Computed values

[DFT (PBEsol)] ordered Mg0.5Hg0.5Se0.5Te0.5 (space group Pmm2): ΘD (elastic) = 161.6 K
[r2SCAN meta-GGA] ordered NaNbSe1.5S0.5 (space group P3m1): ΘD (elastic) = 366.2 K